First-principles data

HSE06 run on MgCuAs in No. 129 finished: electronic permittivity = 14.5, refractive index = 3.81, birefringence = 0.215, reflectance below the gap = 0.342, electronic polarisability = 9.61 Å³ per formula unit
r²SCAN run on AlTi4N3 in No. 194 finished: mean linear thermal expansion at 300 K = 7.2 ppm/K, mean linear thermal expansion from 300 to 1000 K = 8.7 ppm/K, fully quasi harmonic thermal expansion at 300 K = 7.4 ppm/K, electrons part of thermal expansion = 0.1 ppm/K, mean Gruneisen parameter at 300 K = 1.59, thermal pressure at 300 K = 4.4 MPa/K [measured: linear thermal expansion coefficient = 9.4 10⁻⁶/K (average over a and c axes, neutron diffraction)]
r²SCAN run on Pd3Tl2S2 in R-3m finished: vibrational free energy (50 K) = 25 meV/atom, vibrational free energy (100 K) = 18 meV/atom, vibrational free energy (200 K) = -9 meV/atom, vibrational free energy (298 K) = -47 meV/atom, vibrational free energy (600 K) = -207 meV/atom, vibrational free energy (1000 K) = -478 meV/atom
r2SCAN+rVV10 run on Cs2Zn3S4 in No. 72, at 300 K finished: frequency below which heat is carried (50%) = 34 cm-1, frequency below which heat is carried (90%) = 109 cm-1